First-principles data

Si3H8 adsorbed on Si-terminated tetragonal MoSi2(112) | optB88-vdW//rev-vdW-DF2 (remark: the same calculation in rev-vdW-DF2 missed its lab check) | adsorption energy (negative if bound) -0.64 eV | formation energy (against SiH4(g) and H2(g)) -0.45 eV
amorphous InGaZnO4 (cooled at 3 K/ps), O atom (bonded to 1 In, 1 Ga and 2 Zn at 1.86 to 2.17 Å) (the lower in coupling of 2 such), defect-free, quenched sample 1 | DFT-r2SCAN (remark: such values missed their lab check; a learned potential made the glass) | quadrupole coupling C_Q of ¹⁷O 2.39 MHz | field-gradient asymmetry η 0.15
m-HfO2, Mn on the Hf site, lowest-energy configuration for each charge state | DFT-r2SCAN (remark: not checked against measurements) | transition level above valence band (-1/-2) 2.44 eV | pressure coefficient of the transition level's height above the valence band (-1/-2) 30 meV/GPa | pressure coefficient of the transition level's depth below the conduction band (-1/-2) -24 meV/GPa
Zn(C2HO4)(H2O)4⁺ (aq), octahedral, singlet, ligand bound by 2 carboxyl O, protonated at carboxyl O; ligand, in any protonation state: oxalate | B3LYP-D4/C-PCM with no outer waters | O-H bond length of the most positive H 0.983 Å | zero-point energy 355.6 kJ/mol | coordination number of Zn 6
one N atom replacing one O atom in amorphous In-Ga-Zn oxide (In:Ga:Zn atomic ratio 2:1:1), in place of an O atom that was bonded to two Zn (1.92, 2.02 Å) and two In (2.09, 2.15 Å) | DD-PBE0 (remark: a learned potential made the glass; not checked against measurements, and a related check on crystals missed; a single hole may be bound too weakly; one site in one model) | effective correlation energy U -0.56 eV
c(4×4)β reconstruction of clean AlAs(001), reaction 2 As (top layer) → As2(g) + a dimer vacancy (desorption of a group V dimer) at the two atoms of one dimer (bare As and bare As), site: central dimer of a block, cell area: 1.28 nm² | RPBE//r2SCAN+rVV10 (remark: not checked against measurements; for the first to leave a perfect terrace) | reaction energy (to the separated products) 3.46 eV
amorphous 1:1:2 indium-gallium-zinc oxide, O atom (neighbours Zn at 1.97 Å (which has 4 O), Zn at 2.06 Å (4 O), In at 2.16 Å (6 O), In at 2.26 Å (6 O); 3.02 Å from the defect) at an O vacancy (charge +1; the missing O was bonded to 2 In and 2 Zn; nearest metals Zn at 1.7 Å, In at 2.3 Å, In at 2.8 Å, Zn at 3.1 Å and Ga at 3.1 Å) | DFT-r2SCAN (remark: not checked against measurements; a learned potential made the glass; it may ionize in a larger cell; this form is never the stable one in HSE06) | isotropic ¹⁷O hyperfine coupling -69.0 MHz | principal ¹⁷O hyperfine value (smallest in size) -60.6 MHz | principal ¹⁷O hyperfine value (middle in size) -60.9 MHz | principal ¹⁷O hyperfine value (largest in size) -85.4 MHz
complex between the products InF2I and HF of the gas-phase InF3 + HI protolysis, singlet spin state | PW6B95-D3(BJ)//ωB97X-D3(BJ) (remark: not checked against measurements) | enthalpy at 298 K relative to the separated reactants -151.6 kJ/mol